With PBE0-D3(BJ)//ωB97X-D3(BJ), we obtain for the gas-phase silylation Mo((CH3)3CN)2(N(CH3)2)2 + SiH4 → Mo((CH3)3CN)2(N(CH3)2)(SiH3) + HN(CH3)2 (remark: not checked against measurements) a reaction enthalpy at 298 K of 21.5 kJ/mol.
Calculations on the reaction La(hfac)* + 2 Cl* → La vacancy + LaCl2(hfac)(g) at a top La atom (originally bonded to 8 Cl) on (10-10) facet of LaCl3 (1.96 nm^2 surface supercell) with RPBE//r2SCAN+rVV10 (remark: not checked against measurements) yield a desorption energy of the etch product of 1.44 eV.
With HSE06-D3(BJ)//r2SCAN+rVV10 with a CCSD(T) cluster correction, we obtain for the reaction O-SiH(NMe2)2* + OH → O-Si(NMe2)2* + H2O (hydrogen abstraction by a radical; following O-H* + SiH(NMe2)3 → O-SiH(NMe2)2* + HNMe2; the grafted Si is bonded to one O of the surface) on SiO2(101) (α-cristobalite, 4.9 single silanols/nm²) (slab area 1.63 nm² per cell) (remark: not checked against measurements; no saddle was found) an overall barrier (largest rise from any state to a later one, desorption included) of 0.17 eV.
With rev-vdW-DF2, we obtain for Zn(C2H5)(acac) adsorbed on the Ir(111) surface (acac: acetylacetonate) a shortest bond from adsorbate Zn to surface Ir of 2.50 Å, a shortest bond from adsorbate C to surface Ir of 2.19 Å, a shortest bond from adsorbate O to surface Ir of 2.10 Å, a Zn-C bond length within the adsorbate of 2.37 Å, a longest C-C bond length within the adsorbate of 1.52 Å and a longest Zn-O bond length within the adsorbate of 2.11 Å.
Calculations on O vacancy in amorphous SiO2 stack with TaN(001) electrodes and 4.0 extra O per nm² (2.0 Å from the outermost atomic plane of the electrode at interface 2, coordinated by 1 Si and 1 Ta, 8.0×10¹³ cm⁻²) with LAK (remark: one site in one model; in the electrode's N vacancy, the O ends in a void beside the site; not checked against measurements) yield a scavenging energy to move this site's O into the electrode (negative if favourable) (between the electrode's inner atoms) of 3.64 eV and a scavenging energy to move this site's O into the electrode (negative if favourable) (in a vacancy of N that the electrode already has) of 3.96 eV.
With ωB97X-D3(BJ), we obtain for the reactant complex of the gas-phase reaction Si(CH3)3(NHSi(CH3)3) + Si(NH2)4 → Si(CH3)3(NHSi(NH2)3) + Si(CH3)3(NH2) (singlet; second reactant: a molecular model of an amino group; surface modeled: silicon nitride) a H-N distance (bond that the reaction forms) of 2.35 Å and a H-N Mayer bond order (bond that the reaction forms) of 0.04.
Calculations on Ge–Si bond scission in aqueous GeH2(SiH3)-SiH3, a molecular model of SiGe, by H2O with the aid of NH3 (adduct-free direct pathway, 1 M etchant, 3 added explicit waters) with LC-ωPBE-D3(BJ)/SMD//B3LYP-D4 (remark: this method missed its lab check; no saddle was found, so a constrained structure stands in for it) yield a Gibbs energy of the first transition state relative to the separated reactants (Ge-O forms, Ge-Si breaks and H transfer, 25 °C) of 162.6 kJ/mol.
With one-shot HSE06 on r2SCAN+rVV10 orbitals and geometries, we obtain for a freestanding (110)-oriented tetragonal HfO2 (P42/nmc) thin film with a thickness of 6 cation layers (3.6 × 3.6 × 5.2 Å cell setting, -3% equibiaxial strain, adsorbate-free) (remark: not checked against measurements; it may have no barrier to the lower form; only metastable; the k-mesh can miss a band edge) an electron affinity (from the bulk band edge, mean of both faces) of 3.04 eV.
With HSE06 on r2SCAN geometries, we obtain for nickel interstitial migration in tungsten semicarbide (P-31m) (remark: not checked against measurements; a hybrid on so coarse a k-mesh is unreliable in a metal) a migration barrier (within the (001) plane) of 2.09 eV.
Calculations on an O atom (bonded to 1 Ga and 2 Zn; to 2 Ga and 1 Zn without the defect; 3.17 Å from the defect) at interstitial H (charge +1; as a hydroxyl; nearest metals In at 2.6 Å, Zn at 2.6 Å, Ga at 2.7 Å, In at 2.8 Å and Zn at 2.8 Å) in reduced-density amorphous InGaZnO4 (ρ = 5.24 g cm⁻³) with LAK on r2SCAN geometries (remark: such values missed their lab check; a learned potential made the glass) yield a quadrupole coupling C_Q of ¹⁷O of 4.13 MHz.
With ωB97M-V//ωB97X-D3(BJ), we obtain for the gas-phase dissociative ionization e⁻ + Ir(allyl)(CO) → Ir(CO)⁺ + allyl + 2 e⁻ (remark: not checked against measurements; unsure, as CCSD(T) disagrees) a thermochemical threshold energy at 0 K of 11.29 eV.
Calculations on ruthenium at the zirconium position in zirconium dioxide (Pca2_1) with HSE06 yield an emission width at 300 K (electron capture at charge 0) of 0.66 eV.
With harmonic transition-state theory on RPBE//rev-vdW-DF2, we obtain for the splitting of surface-bound BO into adsorbed boron and oxygen atoms on W(110) a log10 of the forward rate constant in s⁻¹ (200 °C) of 1.6, a log10 of the forward rate constant in s⁻¹ (300 °C) of 3.5, a log10 of the forward rate constant in s⁻¹ (400 °C) of 4.9 and a log10 of the backward rate constant in s⁻¹ (300 °C, per site at unit coverages) of 0.4.
Calculations on the reaction Ga(C2H5)3(g) → Ga(C2H5)2* + C2H5* (dissociative adsorption; Ga(C2H5)2 goes to the P atom and C2H5 to the In atom) at two top atoms that surface each other across a trough (bare In and bare P) on clean InP(110) (1.47 nm² cell) with HSE06-D3(BJ)//r2SCAN+rVV10 (remark: not checked against measurements) yield an adsorption energy before reaction (negative if bound) of -1.73 eV and a reaction energy (from the separated reactants to the product) of -1.58 eV.
Calculations on interstitial Mo in amorphous Ni50Ta50 (starting positions at the largest voids, after relaxation, mean over sites) with r2SCAN (remark: a learned potential made the glass) yield a Bader charge of Mo (at rest) of -0.26 e, a Bader volume of Mo (at rest) of 16.7 Å³, a magnetic moment of Mo (at rest) of 0.0 μB and a distance from Mo to its nearest atom (at rest) of 2.46 Å.
With ωB97M-V//ωB97X-D3(BJ), we obtain for the gas-phase dissociative ionization e⁻ + Rh(EtCp)(CO)2 → Rh(EtCp)(CO)⁺ + CO + 2 e⁻ (remark: not checked against measurements; far from the other functionals) a thermochemical threshold energy at 0 K of 8.64 eV.